First-principles data

Task: estimate the r2SCAN result for a neutral Ca vacancy (site 1 of 3) in monoclinic MgCa$_5$S$_6$ in C2/m (supercell of 36 atoms).
Answer: average outward relaxation of the first-neighbor shell around the defect 0.104 Å and maximum atomic displacement in the host lattice 0.193 Å